DFT results

Crystal, System, Functional, Remark, Result
wurtzite AlN with Be on 18.8% of the cation sites and compensating vacancies on 6.25% of the N sites, "stress-free, one quasi-random Al39Be9N45 cell", HSE06, -, ε_⊥(0) relative to c at fixed strain 7.64; clamped static relative permittivity along the c axis 8.98
wz-AlN with a cation-site Sc concentration of 41.7%, "(0001) epitaxial film, +3% biaxial strain, alloy modeled by one Al28Sc20N48 SQS", PBEsol, not checked against measurements, ε_⊥(0) relative to c at fixed strain 10.77; clamped static relative permittivity along the c axis 27.32
wz-BeO with a cation-site Mg concentration of 8.33%, "fully relaxed, single Be44Mg4O48 SQS", HSE06, not checked against measurements, "ε_⊥(0) relative to c at fixed strain 6.98; clamped static relative permittivity along the c axis 8.00; optical dielectric constant normal to the c-axis 2.92; extraordinary component of the high-frequency dielectric tensor, E ∥ c 2.97"
wurtzite AlN with Ca on 8.33% of the cation sites and O on 8.33% of the anion sites, "stress-free, one quasi-random Al44Ca4N44O4 cell", LDA, -, ε_⊥(0) relative to c at fixed strain 8.28; clamped static relative permittivity along the c axis 10.18
wz-GaN with a cation-site In concentration of 8.33%, "(0001) epitaxial film, +3% biaxial strain, alloy modeled by one Ga44In4N48 SQS", PBEsol, not checked against measurements, ε_⊥(0) relative to c at fixed strain 11.61; clamped static relative permittivity along the c axis 12.10
"GaN (wurtzite), Sr content 4.17% and Hf content 4.17% of cation sites", "fully relaxed, single Ga44Sr2Hf2N48 SQS", HSE06, not checked against measurements, ε_⊥(0) relative to c at fixed strain 9.73; clamped static relative permittivity along the c axis 11.23
wz-AlN with a cation-site B concentration of 16.7%, "(0001) epitaxial film, -3% biaxial strain, alloy modeled by one Al40B8N48 SQS", PBEsol, not checked against measurements, ε_⊥(0) relative to c at fixed strain 8.34; clamped static relative permittivity along the c axis 12.08
"GaN (wurtzite), Mg content 8.33% and Si content 8.33% of cation sites", "(0001) epitaxial film, -2% biaxial strain, alloy modeled by one Ga40Mg4Si4N48 SQS", LDA, not checked against measurements, ε_⊥(0) relative to c at fixed strain 9.27; clamped static relative permittivity along the c axis 10.56
wz-AlN with a cation-site Lu concentration of 33.3%, "(0001) epitaxial film, -3% biaxial strain, alloy modeled by one Al32Lu16N48 SQS", r²SCAN, not checked against measurements, ε_⊥(0) relative to c at fixed strain 9.13; clamped static relative permittivity along the c axis 10.83
"GaN (wurtzite), Zn content 16.7% and Nb content 8.33% of cation sites", "fully relaxed, single Ga36Zn8Nb4N48 SQS", r²SCAN, not checked against measurements, ε_⊥(0) relative to c at fixed strain 11.00; clamped static relative permittivity along the c axis 12.45
hafnium-doped wurtzite AlN (6.25% of the cation sites) with 2.08% compensating cation vacancies, "(0001) epitaxial film, +1% biaxial strain, alloy modeled by one Al44Hf3N48 SQS", r²SCAN, not checked against measurements, ε_⊥(0) relative to c at fixed strain 8.42; clamped static relative permittivity along the c axis 10.27
wz-Al0.67Sc0.33N with a cation-site Ga concentration of 8.33%, "(0001) epitaxial film, -3% biaxial strain, alloy modeled by one Al28Sc16Ga4N48 SQS", LDA, not checked against measurements, ε_⊥(0) relative to c at fixed strain 9.74; clamped static relative permittivity along the c axis 11.74
"AlN (wurtzite), Be content 8.33% and Sn content 8.33% of cation sites", "fully relaxed, single Al40Be4Sn4N48 SQS", PBEsol, -, ε_⊥(0) relative to c at fixed strain 9.11; clamped static relative permittivity along the c axis 11.02
"AlN (wurtzite), Be content 4.17% and Si content 4.17% of cation sites", "fully relaxed, single Al44Be2Si2N48 SQS", HSE06, -, ε_⊥(0) relative to c at fixed strain 7.91; clamped static relative permittivity along the c axis 9.35
"GaN (wurtzite), Li content 12.5% and Hf content 25% of cation sites", "fully relaxed, single Ga30Hf12Li6N48 SQS", r2SCAN+rVV10, not checked against measurements, ε_⊥(0) relative to c at fixed strain 10.58; clamped static relative permittivity along the c axis 16.83
wz-AlN with a cation-site Nd concentration of 33.3%, "fully relaxed, single Al32Nd16N48 SQS", LDA, -, ε_⊥(0) relative to c at fixed strain 13.01; clamped static relative permittivity along the c axis 15.44